* (101)-oriented α-cristobalite SiO2 with a single-silanol surface concentration of 4.9 × 10¹⁴ cm⁻², surface O atom (bonded to Si, and to Mo of the adsorbate; 0.4 Å below the adsorbate-free surface's top heavy atom) beside the adsorbed product of the step O-Mo(NMe2)3* + H2O → O-Mo(NMe2)2(OH)* + HNMe2 (earlier: Mo(NMe2)4 binds at O-H and loses NMe2 as HNMe2), adsorption density 0.61 nm⁻²: r²SCAN on r²SCAN+rVV10 geometries (remark: not fully relaxed in its magnetic state; the product may have lower forms) Bader charge of O (ground state) -1.43 e, Bader charge of O (with the core hole, counting its charge) -0.84 e
* bare m-HfO2(001) surface, surface O atom (bonded to 2 Hf, and to Hf of the adsorbate; 0.1 Å above the adsorbate-free surface's top heavy atom; one of 2 alike) beside intact adsorbed HfCp(NMe2)3, adsorption density 0.95 nm⁻²: r²SCAN on r²SCAN+rVV10 geometries (remark: the surface is metastable, as it has a lower form; partly dissociated, with a bond stretched by over 18%; a bond of the surface opens) Bader charge of O (ground state) -1.32 e, Bader charge of O (with the core hole, counting its charge) -0.80 e, range of the initial-state O 1s shifts over the like atoms (highest less lowest) 0.20 eV
* single O atom inserted into amorphous Ta50N32O18, single cell, lowest-energy site, Ta neighbors at 2.10, 2.12, 2.16 and 2.18 Å: r2SCAN (remark: a most stable site has a host atom moved to another place, and a lower one may have been missed; a learned potential made the glass) Bader charge of O -1.29 e, rough partial volume of O 4.4 Å³, largest displacement of a host atom (one of N) 2.48 Å
* bixbyite In2O3 (Ia-3), Ga on In's site next to N on O's site, charge +1, on the In site with 6 O at 2.13 to 2.23 Å: r2SCAN Bader charge of O (one atom 3.6 Å from the defect's centre) -1.28 e, Bader charge of In (mean over 3 atoms 3.7 Å from the defect's centre) 1.93 e, Bader charge of O (mean over 2 atoms 3.8 Å from the defect's centre) -1.28 e, Bader charge of O (one atom 3.9 Å from the defect's centre) -1.28 e, Bader charge of In (one atom 4.0 Å from the defect's centre) 1.93 e, Bader charge of O (one atom 4.3 Å from the defect's centre) -1.28 e
* m-phase HfO2(010) film between TiN(001) contacts, added O atom (bonded to 5 Ti at 2.09 to 2.22 Å; 2.3 Å into the electrode from the electrode's outer plane) at interstitial O (2.3 Å into the electrode from the electrode's outer plane) in a stack: r2SCAN (remark: one small model of the interface; the stack has a lower, rebuilt form; includes a wider rearrangement of the stack; atoms move off their sites) Bader charge of O (ground state) -1.40 e
* hexagonal La2O3 (P-3m1), Ge on La's site next to interstitial O, charge -1, on the O site with 4 La at 2.37 to 2.45 Å: r2SCAN Bader charge of O (mean over 3 atoms 1.8 Å from the defect's centre) -1.37 e, Bader charge of O (one atom 2.3 Å from the defect's centre) -1.36 e, Bader charge of O (one atom 2.7 Å from the defect's centre) -1.32 e, Bader charge of La (mean over 3 atoms 3.1 Å from the defect's centre) 2.09 e, Bader charge of O (mean over 2 atoms 3.8 Å from the defect's centre) -1.39 e, Bader charge of La (one atom 4.6 Å from the defect's centre) 2.12 e
* rhombohedral perovskite lanthanum aluminate, defect pair of H in an interstitial position and substitutional F on the O site, in the q = 0 charge state: r2SCAN Bader charge of O (one atom 2.7 Å from the defect's centre) -1.56 e, Bader charge of O (one atom 2.8 Å from the defect's centre) -1.55 e, Bader charge of O (mean over 2 atoms 2.9 Å from the defect's centre) -1.53 e, Bader charge of La (mean over 2 atoms 3.0 Å from the defect's centre) 2.17 e, Bader charge of O (one atom 3.2 Å from the defect's centre) -1.54 e, Bader charge of La (one atom 4.6 Å from the defect's centre) 2.13 e
* amorphous SiO2 between Mo(110) electrodes with 1.8 more O per nm², O atom (bonded to 1 Si at 1.57 Å and 1 La at 2.24 Å with an angle of 120°; bonded to the added La; 3.5 Å into the amorphous SiO2 from the electrode's outer plane) at La on Si's site (3.9 Å into the amorphous SiO2 from the electrode's outer plane) in a stack: r2SCAN (remark: one small model of the interface; the stack has a lower, rebuilt form; includes a wider rearrangement of the stack; atoms move off their sites) Bader charge of O (ground state) -1.52 e, gain of electrons on the atom with a core hole (in the bands within about 1 eV of the Fermi level) -0.01
* ZnO(10-10) (wurtzite, clean surface), surface O atom (bonded to H and 3 Zn; level with the adsorbate-free surface's top heavy atom) beside the adsorbed product of the step N2H4 → NHNH2* + H* (N2H4 dissociates at a bond to H), adsorption density 0.75 nm⁻²: r²SCAN on r²SCAN+rVV10 geometries (remark: the product may have lower forms) Bader charge of O (ground state) -1.31 e, Bader charge of O (with the core hole, counting its charge) -1.02 e
* β-gallium oxide (C2/m), defect pair of the Ga self-interstitial and substitutional Ca on the Ga site, charge state 0, at the Ga site coordinated by 6 O at 1.94–2.07 Å: r2SCAN Bader charge of O (one atom 2.7 Å from the defect's centre) -1.32 e, Bader charge of O (one atom 3.0 Å from the defect's centre) -1.32 e, Bader charge of O (one atom 3.1 Å from the defect's centre) -1.30 e, Bader charge of O (one atom 3.2 Å from the defect's centre) -1.32 e, Bader charge of Ga (one atom 3.4 Å from the defect's centre) 1.89 e, Bader charge of O (one atom 3.4 Å from the defect's centre) -1.32 e
* Ta5N6 (P63/mcm), O bound to the N vacancy, 5 Ta and 1 N around the oxygen atom: r2SCAN (remark: the real crystal is probably full of vacancies, unlike this ideal one) Bader charge of O -1.35 e, Bader volume of O 10.8 Å³
* HfZrO4 (HZO) (Pc), defect pair of substitutional Ga on the Hf site and substitutional C on the O site, +3 charge state, polar o-phase, Hf and Zr ordered on alternate (001) planes, O site with O–Zr = 2.04–2.16 Å (×2) and O–Hf = 2.13 Å (×1): r2SCAN Bader charge of O (one atom 3.0 Å from the defect's centre) -1.33 e, Bader charge of Zr (one atom 3.2 Å from the defect's centre) 2.66 e, Bader charge of Zr (one atom 3.3 Å from the defect's centre) 2.64 e, Bader charge of O (mean over 2 atoms 3.4 Å from the defect's centre) -1.33 e, Bader charge of Hf (one atom 3.8 Å from the defect's centre) 2.66 e, Bader charge of Zr (one atom 3.9 Å from the defect's centre) 2.68 e
* hydroxylated (0001) surface of α-Al2O3 with OH coverages of 5.1 nm⁻² (terminal) and 5.1 nm⁻² (bridging), O atom (bonded to C, and to Al of the surface) of intact adsorbed acetic acid, adsorption density 0.73 nm⁻²: r²SCAN on r²SCAN+rVV10 geometries (remark: a bond of the surface opens) Bader charge of O (ground state) -1.33 e, Bader charge of O (with the core hole, counting its charge) -0.77 e, adsorbate's gain of Bader electrons with the core hole (which overstates the charge transfer) 0.16
* bare Mo(110) surface, O atom (bonded to C and Si, and to Mo of the surface; one of 2 alike) of intact adsorbed SiPh(OMe)3, adsorption density 0.65 nm⁻²: r²SCAN on r²SCAN+rVV10 geometries Bader charge of O (ground state) -1.40 e, Bader charge of O (with the core hole, counting its charge) -0.84 e, adsorbate's gain of Bader electrons with the core hole (which overstates the charge transfer) 0.49
* bare m-ZrO2(-111) surface, surface O atom (bonded to 2 Zr, and to W of the adsorbate; 0.2 Å above the adsorbate-free surface's top heavy atom) beside reacted WCl6 (split into Cl5W (on O and Zr) and Cl (on Zr)), adsorption density 0.75 nm⁻²: r²SCAN on r²SCAN+rVV10 geometries (remark: other products may be lower) Bader charge of O (ground state) -1.04 e
* Si(100)-(2×1) slab with one OH at the same end of every dimer in a row and one H at the opposite end, surface O atom (bonded to H and Si, and to Si of the adsorbate; donating an H bond to O; level with the adsorbate-free surface's top heavy atom) beside intact adsorbed SiF2, adsorption density 0.85 nm⁻²: r²SCAN on r²SCAN+rVV10 geometries (remark: the surface is metastable, as it has a lower form; at best metastable, as a reacted form is lower) Bader charge of O (ground state) -1.54 e, Bader charge of O (with the core hole, counting its charge) -1.03 e
* single O atom inserted into amorphous Ta39Al14N47, in one cell, at the most stable site, with nearby atoms Al 1.78, Al 1.81, Ta 2.18, Ta 2.29 Å away: r2SCAN (remark: a most stable site has a host atom moved to another place, and a lower one may have been missed; a learned potential made the glass) Bader charge of O -1.60 e, rough partial volume of O 5.0 Å³, largest displacement of a host atom (one of N) 2.48 Å
* cubic Y2O3 (Ia-3), Zr on Y's site next to a vacancy of O, charge -1, on the Y site with 6 O at 2.25 to 2.33 Å: r2SCAN (remark: the ground state's spin is unsure; the vacancy's electrons may be shared out unevenly) Bader charge of O (one atom 3.8 Å from the defect's centre) -1.48 e, Bader charge of Y (mean over 2 atoms 3.9 Å from the defect's centre) 2.20 e, Bader charge of Y (one atom 4.0 Å from the defect's centre) 2.21 e, Bader charge of Y (one atom 4.5 Å from the defect's centre) 2.11 e, Bader charge of Y (one atom 4.6 Å from the defect's centre) 2.12 e, Bader charge of O (one atom 4.8 Å from the defect's centre) -1.48 e
* zircon-type hafnium silicate, defect pair of H in an interstitial position and a Si-on-Hf antisite, charge -1, atom: O with 2 Si at 1.66 to 1.67 Å and 1 Hf at 2.30 Å, 1.7 Å from the defect: r2SCAN Bader charge of O (ground state) -1.60 e, change in the Bader charge of O (from the perfect crystal) -0.12 e
* bare Ru(0001) surface, O atom (bonded to C and Si) of intact adsorbed (3-aminopropyl)triethoxysilane, adsorption density 0.63 nm⁻²: r²SCAN on r²SCAN+rVV10 geometries (remark: the hole is probably overscreened in this small cell; a charge-transfer final state, so the main line may lie higher) Bader charge of O (with the core hole, counting its charge) -0.80 e, adsorbate's gain of Bader electrons with the core hole (which overstates the charge transfer) 0.48
* cubic Sc2O3 (Ia-3), Zr on Sc's site next to a vacancy of O, charge -1, on the Sc site with 6 O at 2.08 to 2.16 Å: r2SCAN (remark: the vacancy's electrons may be shared out unevenly) Bader charge of O (one atom 2.2 Å from the defect's centre) -1.40 e, Bader charge of O (one atom 2.3 Å from the defect's centre) -1.41 e, Bader charge of Sc (one atom 2.6 Å from the defect's centre) 1.89 e, Bader charge of O (one atom 2.6 Å from the defect's centre) -1.39 e, Bader charge of Sc (one atom 2.7 Å from the defect's centre) 1.78 e, Bader charge of O (one atom 2.8 Å from the defect's centre) -1.38 e
* rutile TiO2 (P42/mnm), F on O's site next to a vacancy of Ti, charge -3: r2SCAN Bader charge of O (one atom 2.2 Å from the defect's centre) -1.02 e, Bader charge of Ti (one atom 2.2 Å from the defect's centre) 2.33 e, Bader charge of O (mean over 2 atoms 2.3 Å from the defect's centre) -0.99 e, Bader charge of O (one atom 2.5 Å from the defect's centre) -1.02 e, Bader charge of Ti (one atom 2.8 Å from the defect's centre) 2.33 e, Bader charge of O (mean over 4 atoms 3.0 Å from the defect's centre) -1.17 e
* amorphous HfO2 sandwiched between Ti3AlC(001) electrodes, added O atom (bonded to 6 Ti at 2.06 to 2.15 Å; 2.0 Å into the electrode from the electrode's outer plane) at O on C's site (2.0 Å into the electrode from the electrode's outer plane) in a stack: r2SCAN (remark: one small model of the interface; the stack's own moments are left out) Bader charge of O (ground state) -1.54 e
* chlorine-passivated Si0.5Ge0.5(100)-2×1 surface (one Cl on each dimer atom), O atom (bonded to 2 Si of the surface; O-surface Si 1.62 to 1.63 Å) of reacted O3 (split into 2 × O (on Si) and O (on Ge and Si)), adsorption density 0.82 nm⁻²: r²SCAN on r²SCAN+rVV10 geometries (remark: one random arrangement of the alloy; other products may be lower) Bader charge of O (ground state) -1.62 e, Bader charge of O (with the core hole, counting its charge) -0.94 e, adsorbate's gain of Bader electrons with the core hole (which overstates the charge transfer) 0.35
* single O atom inserted into amorphous Ru46W28N26, most stable position in a single cell, tungsten neighbors at 1.95, 2.11 and 2.15 Å: r2SCAN (remark: a most stable site has a host atom moved to another place, and a lower one may have been missed; a learned potential made the glass) Bader charge of O -1.16 e, rough partial volume of O 0.9 Å³, largest displacement of a host atom (one of N) 3.49 Å
* Ir(111)-(2×2) with 0.25 ML of O in fcc sites, surface O atom (bonded to Ir, and to Ta of the adsorbate; 0.7 Å above the adsorbate-free surface's top heavy atom) beside intact adsorbed TaF5, adsorption density 0.98 nm⁻²: r²SCAN on r²SCAN+rVV10 geometries (remark: a bond of the surface opens) Bader charge of O (ground state) -1.00 e, Bader charge of O (with the core hole, counting its charge) -0.67 e